Simulation summary

formula, system, method, remark, ¹⁷O NMR quadrupolar coupling parameter C_Q [MHz], quadrupole asymmetry parameter η
amorphous InGaZnO4 (cooled at 270 K/ps), "O atom (bonded to 1 In, 1 Ga and 1 Zn at 1.84 to 2.17 Å), defect-free, quenched sample 2", r2SCAN meta-GGA, such values missed their lab check; a learned potential made the glass, 5.85, 0.81